When PdCo8 (space group I4/mmm, no. 139) (+1% biaxial strain in the (001) plane) is calculated with PBEsol, the lowest ω_opt(Γ) (< 0 if imaginary) is 140.8 cm^-1.